Task: estimate the transition-state theory on r²SCAN+rVV10 result for one CH4 molecule in OSG network (SiCOH) of composition Si22C22O33H66 with as many CH3 groups as silicon atoms (diffusion bottleneck in a single cell, its center 1.67 Å from the closest atom of the guest-free glass, closest contact d(H···H) = 2.10 Å) (remark: not checked against measurements; the glass is a bond-switching model; uncertain by an order of magnitude or more; a real film may be far more permeable).
Answer: log10(P in mol/m/s/Pa) for the given cell, dilute-gas regime, 25 °C -19.6, log10(P in mol/m/s/Pa) for the given cell, dilute-gas regime, 200 °C -17.6 and log10(P in mol/m/s/Pa) for the given cell, dilute-gas regime, 400 °C -16.5

Task: estimate the transition-state theory on r²SCAN+rVV10 result for one CO molecule in amorphous SiN:H network in which H makes up 20% of the atoms (Si44N62H26 cell) (at the bottleneck of one simulation cell, centered 1.66 Å from the nearest atom of the unperturbed glass, shortest guest–host contact C···H 2.24 Å) (remark: not checked against measurements; the glass is a bond-switching model; bonds of the glass change; for the intact gas, which may also react with the glass; the gas reacts beyond the saddle; uncertain by an order of magnitude or more; a real film may be far more permeable).
Answer: log10(P in mol/m/s/Pa) for the given cell, dilute-gas regime, 25 °C -60.7, log10(P in mol/m/s/Pa) for the given cell, dilute-gas regime, 200 °C -44.2 and log10(P in mol/m/s/Pa) for the given cell, dilute-gas regime, 400 °C -35.7

Task: estimate the transition-state theory on r²SCAN+rVV10 result for one H2O molecule in SiO2 (amorphous) (at the bottleneck of one simulation cell, centered 2.11 Å from the nearest atom of the unperturbed glass, shortest guest–host contact H···O 1.79 Å) (remark: this method missed its lab check on average over such films; a learned potential made the glass; may hold only below about 10^5 Pa; uncertain by an order of magnitude or more; a real film may be far more permeable).
Answer: log10(P in mol/m/s/Pa) for the given cell, dilute-gas regime, 25 °C -19.0

Q: What does transition-state theory on r²SCAN+rVV10 give for one N2 molecule in phosphosilicate glass with one P to eight Si (modelled as Si32P4O74) (at one cell's bottleneck, in a ring of 11 Si, 1 P and 12 O atoms, centred 2.09 Å from the nearest atom of the undisturbed glass, closest contact N to O 2.52 Å) (remark: not checked against measurements; the glass is a bond-switching model; uncertain by an order of magnitude or more; a real film may be far more permeable)?
A: The log10(P in mol/m/s/Pa) for the given cell, dilute-gas regime, 25 °C is -29.4, the log10(P in mol/m/s/Pa) for the given cell, dilute-gas regime, 200 °C is -24.1, the log10(P in mol/m/s/Pa) for the given cell, dilute-gas regime, 400 °C is -21.3 and the log10(P in mol/m/s/Pa) for the given cell, dilute-gas regime, 900 °C is -18.4.

Task: estimate the transition-state theory on r²SCAN+rVV10 result for one NH3 molecule in hydrogenated amorphous silicon, with 10% H (modelled as H12Si108) (at one cell's bottleneck, in a ring of 12 Si atoms, centred 2.25 Å from the nearest atom of the undisturbed glass, closest contact H to H 1.79 Å) (remark: not checked against measurements; a learned potential made the glass; bonds of the glass change; may hold only below about 10^-5 Pa; for the intact gas, which may also react with the glass; another electronic state may be lower; a lower path may be missing; uncertain by an order of magnitude or more; a real film may be far more permeable).
Answer: log10(P in mol/m/s/Pa) for the given cell, dilute-gas regime, 25 °C -61.3

Q: What does transition-state theory on r²SCAN+rVV10 give for one Ne atom in fluorosilicate glass (SiOF) with 7% F (modelled as Si36F8O68) (at one cell's bottleneck, centred 2.44 Å from the nearest atom of the undisturbed glass, closest contact Ne to F 2.61 Å) (remark: not checked against measurements; the glass is a bond-switching model; the top is approximate, as no saddle converged; uncertain by an order of magnitude or more; a real film may be far more permeable)?
A: The log10(P in mol/m/s/Pa) for the given cell, dilute-gas regime, 25 °C is -12.9, the log10(P in mol/m/s/Pa) for the given cell, dilute-gas regime, 200 °C is -13.0, the log10(P in mol/m/s/Pa) for the given cell, dilute-gas regime, 400 °C is -13.0 and the log10(P in mol/m/s/Pa) for the given cell, dilute-gas regime, 900 °C is -13.0.

Task: estimate the transition-state theory on rev-vdW-DF2 on r²SCAN+rVV10 geometries result for one Xe atom in hydrogenated amorphous carbon (a-C:H, 36 at.% H, C96H54 cell) (remark: not checked against measurements; the glass is a bond-switching model; uncertain by an order of magnitude or more; a real film may be far more permeable; in some cells the gas is partly an ion, which semilocal DFT favours).
Answer: log₁₀[P/(mol m⁻¹ s⁻¹ Pa⁻¹)] for the dilute gas at 25 °C, 5-cell median -85.0, log₁₀[P/(mol m⁻¹ s⁻¹ Pa⁻¹)] for the dilute gas at 200 °C, 5-cell median -58.9 and log₁₀[P/(mol m⁻¹ s⁻¹ Pa⁻¹)] for the dilute gas at 400 °C, 5-cell median -45.6

Task: estimate the transition-state theory on r²SCAN+rVV10 result for one Cl2 molecule in organosilicate glass (SiCOH) with two methyl groups to three Si (modelled as Si27C18O45H54) (at one cell's bottleneck, centred 1.81 Å from the nearest atom of the undisturbed glass, closest contact Cl to H 2.61 Å) (remark: not checked against measurements; the glass is a bond-switching model; may hold only below about 10^5 Pa; for the intact gas, which may also react with the glass; a lower path may be missing; the top is approximate, as no saddle converged; uncertain by an order of magnitude or more; a real film may be far more permeable).
Answer: log10(P in mol/m/s/Pa) for the given cell, dilute-gas regime, 25 °C -27.2

Q: What does transition-state theory on r²SCAN+rVV10 give for one HCl molecule in BPSG oxide with atomic ratios B/Si = 3/14 and P/Si = 2/14 (simulation cell Si28B6P4O75) (remark: not checked against measurements; the glass is a bond-switching model; may hold only below about 10^4 Pa; for the intact gas, which may also react with the glass; uncertain by an order of magnitude or more; a real film may be far more permeable; in some cells the gas reacts beyond the saddle, or the top is approximate, as no saddle converged)?
A: The log₁₀[P/(mol m⁻¹ s⁻¹ Pa⁻¹)] for the dilute gas at 25 °C, 5-cell median is -32.2.

Q: What does transition-state theory on r²SCAN+rVV10 give for one Ar atom in bridged organosilica glass (SiCOH) with 25% CH2 and 75% O bridges (simulated as Si32C16O48H32) (bottleneck ring of one model cell (8 Si, 3 C, 5 O), center-to-nearest-atom distance 1.76 Å in the undisturbed glass, minimum contact distance 2.32 Å (Ar···H)) (remark: not checked against measurements; the glass is a bond-switching model; may hold only below about 10^5 Pa; uncertain by an order of magnitude or more; a real film may be far more permeable)?
A: The log10(P in mol/m/s/Pa) for the given cell, dilute-gas regime, 25 °C is -23.8.

Task: estimate the transition-state theory on r²SCAN+rVV10 result for one Kr atom in amorphous sp²-bonded BN (at one cell's bottleneck, in a ring of 9 B and 9 N atoms, centred 2.07 Å from the nearest atom of the undisturbed glass, closest contact Kr to N 2.60 Å) (remark: not checked against measurements; the glass is a bond-switching model; bonds of the glass change; uncertain by an order of magnitude or more; a real film may be far more permeable).
Answer: log10(P in mol/m/s/Pa) for the given cell, dilute-gas regime, 25 °C -49.8, log10(P in mol/m/s/Pa) for the given cell, dilute-gas regime, 200 °C -36.7 and log10(P in mol/m/s/Pa) for the given cell, dilute-gas regime, 400 °C -30.0

Q: What does transition-state theory on r²SCAN+rVV10 give for one He atom in amorphous SiCN:H with a hydrogen content of 21 at.% (simulation cell Si46N32C26H28) (remark: not checked against measurements; the glass is a bond-switching model; uncertain by an order of magnitude or more; a real film may be far more permeable)?
A: The log₁₀[P/(mol m⁻¹ s⁻¹ Pa⁻¹)] for the dilute gas at 25 °C, 5-cell median is -24.6, the log₁₀[P/(mol m⁻¹ s⁻¹ Pa⁻¹)] for the dilute gas at 200 °C, 5-cell median is -20.4 and the log₁₀[P/(mol m⁻¹ s⁻¹ Pa⁻¹)] for the dilute gas at 400 °C, 5-cell median is -18.3.